{"compound": "BaSrCu₂Sb₂", "space_group": "Imm2", "method": "r²SCAN+SOC", "remark": "doubtful: it includes the strain energy of another functional's geometry", "enthalpy of mixing ΔH_mix from the P63/mmc end members BaCuSb and SrCuSb [meV atom⁻¹]": 9.510}